| compound | symmetry | system | functional | density of states within about 0.4 eV of the Fermi level [states/eV per atom] |
|---|---|---|---|---|
| Ti3CuAl8 | Imm2 | neutral vacant titanium site (site 2 of 3), calculated in a cell of 24 atoms | MS-PBEl | 0.474 |
| Ni2Cu7 | P-31m | neutral vacant nickel site, calculated in a cell of 27 atoms | r2SCAN meta-GGA | 0.517 |